Calculated properties

Calculations on the dissociation of adsorbed N$_{2}$O to adsorbed N$_{2}$ and O on Rh(111) with 1.9 preadsorbed acetylacetonate ligands per nm² (1.57 nm² cell, acac: acetylacetonate) with harmonic transition-state theory on rev-vdW-DF2 (remark: this method missed its lab check on clean surfaces' barriers) yield a log10 of the forward rate constant in s⁻¹ at 200 °C of 12.4, a log10 of the forward rate constant in s⁻¹ at 300 °C of 12.5, a log10 of the forward rate constant in s⁻¹ at 400 °C of 12.7, a base-10 logarithm of the per-site reverse rate constant in s⁻¹ at 300 °C and unit coverages of -9.7 and a base-10 logarithm of the reaction probability per incident gas molecule at 300 °C, if not blocked by the layer of 0.0. Calculations on the second reaction intermediate for Si–N bond cleavage by HF in the silicon nitride cluster model SiF$_{3}$-NHSi(NH$_{2}$)$_{3}$ in aqueous solution (3 further explicit waters, etchant at 1 mol/L, associative path; at this point: adduct) with ωB97M-V/SMD//B3LYP-D4 yield a Si–N(leaving group) Wiberg bond index of 0.62, a partial charge on the central Si from IAO population analysis of 1.94 e, an intrinsic atomic orbital (IAO) charge of the departing nitrogen of -1.20 e and a WBI(Si–O, new bond) of 0.36. With r²SCAN+rVV10//rev-vdW-DF2, we obtain for the reaction Si$_{2}$H$_{6}$* → 2 SiH$_{3}$* on Si-terminated NbSi$_{2}$(10$\bar{1}$2) precovered with 5.2 I per nm² (1.53 nm² cell) (remark: the same calculation in rev-vdW-DF2 missed its lab check on clean surfaces' barriers; the layer rearranges into a higher form than its reference, and a lower one may exist; any barrier to entering the layer is left out; no saddle, and the path may rise further) a highest energy on the proposed pathway, relative to the vapor-phase reactant of 1.31 eV. Calculations on an ordered monolayer of the carboxylic acid C13H10O2 (R-COOH → RCOO* + H*, R = biphenyl-4-yl, H* on a surface anion) on bare AlN(10-10) with rev-vdW-DF2 (remark: this kind of calculation missed its lab check) yield a packing density with the lowest energy per molecule among 2.59, 3.24 and 4.32 of 3.24 molecules/nm². Calculations on the W$_\text{In}$ defect in ordered In$_{0.5}$Al$_{0.5}$P (P$\bar{4}$m2) (with the pure elements as reservoirs) with r²SCAN with HSE06 band edges (remark: not checked against measurements) yield a defect formation energy E^f for a mid-gap Fermi level of 2.74 eV and a favored charge state for the Fermi level at the gap center of 1 e. Calculations on Hf(NH$_{3}$)Br on Hf/N-terminated HfN(100) with RPBE//rev-vdW-DF2 (remark: the same calculation in rev-vdW-DF2 missed its lab check) yield an E$_{f}$ (vs. Hf(s), HBr(g), NH$_{3}$(g), H$_{2}$(g)) of -1.22 eV. With binary-encounter-Bethe (BEB) theory on G0W0 levels//ωB97X-D3(BJ), we obtain for gaseous MoCpBr2 (name: dibromo(cyclopentadienyl)molybdenum) (remark: not checked against measurements) a σ$_{ion}$ (total, electron impact, 50 eV) of 25.6 Å², a σ$_{ion}$ (total, electron impact, 70 eV) of 26.2 Å², a σ$_{ion}$ (total, electron impact, 100 eV) of 24.9 Å², a σ$_{ion}$ (total, electron impact, 200 eV) of 19.1 Å², a σ$_{ion}$ (total, electron impact, 500 eV) of 11.0 Å² and a σ$_{ion}$ (total, electron impact, 1000 eV) of 6.59 Å². With HSE06-D3(BJ)//r²SCAN+rVV10, we obtain for the ligand transfer F* + SiCl(CH3)3 → Cl* + SiF(CH3)3, which hands Cl to a top Ga atom (originally bonded to 3 F and 2 O) on fluorinated β-Ga2O3(010), with 11.6 F per nm² (1.37 nm² cell) (remark: r2SCAN+rVV10 missed its lab check on barriers; the surface is metastable, as it has a lower form) an activation barrier relative to the adsorbed state of 0.61 eV, a transition-state energy vs. reactants at infinite separation of -0.38 eV and an E$_{TS}$ − E$_{products}$(ads) of 1.29 eV.